crystal & theory & remark & mass density (ρ) [g/cm³] \\
\hline
melt-quenched amorphous Ge13As15Se72 & r²SCAN+rVV10 & a learned potential made the glass & 4.24 \\
melt-quenched amorphous 73.1ZnO·19.8In2O3·7.2WO3 & r²SCAN+rVV10 & a learned potential made the glass & 6.24 \\